the SnAg2Se2Te (0 1 0) surface (space group Cmc2_1, #36) (d_slab = 11.3 Å) was studied in GGA-PBEsol, where its surface energy equals 0.21 J/m2.
Within HISS, the IrScY (0 1 0) surface (space group Pnma, #62) (d_slab = 12.7 Å) (remark: doubtful: it includes the strain energy of another functional's geometry) is found to have a surface energy of 1.27 J/m2.
Antimony-site lead in Zn2Ni9Sb (space group P4/mmm, #123) (1 of 4 replaced) was studied in MACE-MPA-0 (machine-learned potential), where its substitution energy equals 1.48 eV.
Within r2SCAN+rVV10, the ZnNiCaSr (11-20) surface (space group R3m, #160) (d_slab = 4.2 Å) is found to have a work function of 2.72 eV.
the Al2GaLa2Ge (11-20) surface (space group P-6m2, #187) (d_slab = 6.5 Å) was studied in r²SCAN, where its work function equals 3.75 eV.
Within HSE, zinc-site aluminum (8-fold site) in Zn9Cu2Ca (space group P6/mmm, #191) (1 of 27 replaced) is found to have a density of states within about 0.4 eV of the Fermi level of 0.203 states/eV per atom.
Within GGA-PBEsol, the ordered Hg0.5Zn0.5O (10-10) surface (space group R-3m, #166) (d_slab = 3.7 Å) is found to have a work function of 5.18 eV.
YB6 (yttrium hexaboride) (space group Pm-3m, #221) was studied in HSE, where its density of states within about 0.4 eV of the Fermi level equals 0.106 states/eV per atom.
Within N12, the Zn2IrY8 (1 1 0) surface (space group C2/m, #12) (d_slab = 14.5 Å) (remark: doubtful: it includes the strain energy of another functional's geometry) is found to have a surface energy of 1.20 J/m2.
A neutral gallium-on-arsenic antisite (site 3 of 4) in Ga3B5N4As4 (space group Cm, #8) (32-atom supercell, referenced to the pure elements) was studied in r2SCAN+rVV10 (remark: doubtful: it includes the strain energy of another functional's geometry), where its defect formation energy equals 0.97 eV.
GaIn5AsPSb4 (space group Cm, #8) was studied in PET-MAD-S 1.6 (machine-learned potential), where its volume equals 31.1 Å³/atom.
Within PET-OMat-S (machine-learned potential), silicon-site antimony in NiIrSi (space group F-43m, #216) (1 of 8 replaced) is found to have a substitution energy of 2.22 eV.
Within HSE, a neutral sodium-on-potassium antisite (next to 4 As, 3 K, 3 Na and 1 Rb) in Na2K3RbAs2 (space group P3m1, #156) (32-site supercell) is found to have a computed widest gap near the Fermi level of 0.670 eV and a computed gap between filled and empty levels of 0.670 eV.
Aluminum-site tin in Al2ZnSc2 (space group P4/mbm, #127) (1 of 16 replaced) was studied in PET-MAD-S 1.6 (machine-learned potential), where its substitution energy equals -0.31 eV.
the AuRhNb (1 1 0) surface (space group I4mm, #107) (d_slab = 11.9 Å) was studied in WC, where its density of states within about 0.2 eV of the Fermi level equals 0.654 states/eV per atom.
Within PET-OMat-S (machine-learned potential), the SnPt7Sb2 (1 0 0) surface (space group I4/mmm, #139) (d_slab = 5.9 Å) is found to have a surface energy of 1.08 J/m2.
the CrCa2N3 (1 0 0) surface (space group P-1, #2) (d_slab = 14.1 Å) was studied in GGA-PBEsol, where its electron affinity equals 1.91 eV.
Within HSE12, the GaCuSr2O3S (1 0 0) surface (space group P4/nmm, #129) (d_slab = 5.8 Å) is found to have an ionization energy of 3.67 eV.
A two-dimensional structure of CdPb2I6 (space group P-31m, #162) (2 monolayers) was studied in HSE12, where its computed smallest direct gap equals 3.654 eV.
Within rVV10, a sheet of HMnCl3 (space group P-1) (2 layers) (remark: not the ground state) is found to have a net moment of 1.00 μB/atom.
Within PBEsol+SOC, the (0001) surface of U2N3 (space group P-3m1) (11.3 Å film) is found to have a surface energy of 1.31 J/m2.
A neutral vanadium-on-sulfur antisite in VCsS2O8 (space group P-3, #147) (36-site supercell) was studied in HSE, where its computed gap between filled and empty levels equals 0.718 eV, its net spin moment of the cell equals 5 μB and its largest spin moment on one atom equals 1.308 μB.
A neutral zinc-on-aluminum antisite in AlZnPdBa (space group R3m, #160) (32-atom supercell, referenced to the pure elements) was studied in MS1 (remark: doubtful: it includes the strain energy of another functional's geometry), where its defect formation energy equals 0.34 eV.
Within GGA-PBEsol, the (100) surface of RhPt2B (space group Pmmn) (4.2 Å film) is found to have a work function of 5.27 eV.
InMg6Ba2 (space group C2/m, #12) was studied in r²SCAN (remark: doubtful), where its density of states within about 0.2 eV of the Fermi level equals 0.536 states/eV per atom.
Within GGA-PBEsol, Ca2RaAs2 (space group P-3m1, #164) is found to have a computed band gap of 1.39 eV.
Silver-site cadmium (5-fold site) in Ag2HPO4 (silver hydrogen phosphate) (space group P3_112, #151) (1 of 6 replaced) was studied in r²SCAN, where its substitution energy equals -0.64 eV.
Within GGA-PBEsol, a neutral phosphorus vacancy (site 3 of 8) in ordered In0.75Ga0.25P (space group R3m, #160) (48-site supercell) is found to have a largest spin moment on one atom of 0.077 μB.
Within r²SCAN, gallium-site mercury (site 1 of 2) in ordered Ga0.5Al0.5Sb (space group P-4m2, #115) (1 of 6 replaced) is found to have a lattice constant a of 4.352 Å, a lattice constant c of 18.71 Å, a mean distance from the doped site to its 4 nearest neighbours of 2.777 Å and a change in volume per atom of 1.272 %.
Within r2SCAN+D3(BJ), TaMo3SSe7 (space group P3m1) is found to have a density of states within about 0.4 eV of the Fermi level of 0.203 states/eV per atom.
AgWZr (space group P4/nmm, #129) was studied in HSE, where its density of states within about 0.4 eV of the Fermi level equals 0.492 states/eV per atom.
Cobalt-site aluminum in NiCoB (space group Fdd2, #43) (1 of 8 replaced) was studied in r²SCAN, where its density of states within about 0.4 eV of the Fermi level equals 0.648 states/eV per atom.